the AuNb2N(130) surface in Cmcm was studied in DFT-PBEsol, where its work function Φ equals 4.00 eV.
Within r2SCAN+rVV10, the La2GeS(10-14) surface in R-3m is found to have a work function Φ of 3.41 eV.
the SnZnRu2(210) surface in Fm-3m was studied in r2SCAN+rVV10, where its work function Φ equals 4.42 eV.
Within r2SCAN+rVV10, the Zn3As2S2(100) surface in I41/amd is found to have a work function Φ of 4.83 eV.
Within DFT (r2SCAN), the IrRuBaAs2(001) surface in I-4m2 is found to have a work function Φ of 1.59 eV.
the Mn5Ge3(0001) surface in P63/mcm was studied in DFT (r2SCAN), where its work function Φ equals 4.00 eV.
the V5B6(018) surface in Pmma was studied in DFT (r2SCAN), where its work function Φ equals 4.71 eV.
the Nb5Ge3C(21-30) surface in P63/mcm was studied in r2SCAN+rVV10, where its work function Φ equals 4.62 eV.